DFT results

crystal  symmetry  system  theory  remark  result
Sc-V-Ga compound ScV2Ga4  I4/mmm  (101) face, d_slab = 12.0 Å  WC  -  density of states within about 0.2 eV of the Fermi energy 0.826 states/eV per atom
Ag4CdGe2S7  Cc  Sn substituting for S (site 7 of 7), 1 in 14  PBE0  -  theoretical largest eigenvalue gap in the neighborhood of the Fermi level 1.947 eV; theoretical energy of the lowest unoccupied state relative to the highest occupied state 1.947 eV
NbSn2Se3S3  Cm  -  r2SCAN+D3(BJ)-ATM  -  atomic volume 24.4 A^3/atom
ZrCuGe (zirconium copper germanide)  P4/nmm  (001) face, d_slab = 13.3 Å  HSE06  -  electron work function 3.03 eV
Nb-W-Mo compound Nb3WMo6  P2_1/m  (010) face, d_slab = 9.0 Å  HSE06  -  electron work function 4.47 eV
Cr-Fe compound Cr2Fe  Fmmm  -  r2SCAN  -  magnetization M 0.71 μB/atom
Ni2In-type MnCoGe  -  Fe_Mn, with 25% iron  PBEsol  -  density of states within about 0.4 eV of the Fermi energy 0.847 states/eV per atom; spin polarisation near the Fermi level -20.38 %; M_tot per cell 11.22 μ_B; largest single-site spin moment (m_max) 2.678 μ_B
ordered ReS1.5Se0.5  P-1  -  N12-SX  -  theoretical direct gap E_g,dir 1.683 eV; hole eff. mass (directional harmonic avg.) 1.279 m_0
Hf2FeCo6  C2/m  -  r2SCAN  -  average distance d_avg from Co to the 8 nearest atoms 2.528 Å
La-Co-Sn compound La3CoSn  Pm-3m  Cu_Co, on 1 of 8 sublattice sites  MACE-MPA-0 (machine-learned potential)  -  substitutional energy 1.14 eV
Ga4Al3N5P2  Cm  neutral Vac_Al (site 1 of 3), supercell of 28 atoms  SOGGA  doubtful  M_tot per cell 0.382 μ_B; largest single-site spin moment (m_max) 0.106 μ_B
Sc-Ag-Ga compound Sc2AgGa2  C2/m  Ti_Sc (next to 4 Ag and 6 Ga), on 1 of 12 sublattice sites  HSE06  -  substitutional energy 1.08 eV